Compound	Space group	System	Method	Cell volume per atom [Å³/atom]
Mn4GaAlB4	Cmmm, orthorhombic	+1% (010) biaxial strain	MACE-MPA-0 (machine-learned potential)	9.3